First-principles data

interstitial H at the metastable form of the coincidence interface of C54 TiSi2(001) with N-terminated TiN(111) (most stable site, one solute atom per 1.38 nm², matched at 7:19 surface cells, rotated by 4.2°, TiN strained by -3.1% and -3.6%, with a the shortest axis and c the longest) was studied in r²SCAN (remark: an idealized interface, with no sites tried inside the TiN; the clean interface may be only metastable), where its shortest H-Ti distance from the solute equals 1.80 Å, its shortest H-Si distance from the solute equals 1.94 Å, its Bader charge of the H solute equals -0.55 e and its Voronoi volume of the H solute equals 9.8 Å³.
Within r²SCAN, interstitial H at the coincidence interface of Si-terminated NiSi2(111) with Ti-terminated TiN(111) (minimum-energy site, areal solute density 1/0.88 nm⁻², commensurate 7:12 surface cells, θ = 10.9°, ε(TiN) = -2.8%, -2.8%) (remark: an idealized interface, with no sites tried inside the TiN) is found to have a shortest H-Ti distance from the solute of 1.85 Å, a shortest H-Ni distance from the solute of 2.33 Å, a shortest H-Si distance from the solute of 2.50 Å, a Bader charge of the H solute of -0.61 e and a Voronoi volume of the H solute of 9.8 Å³.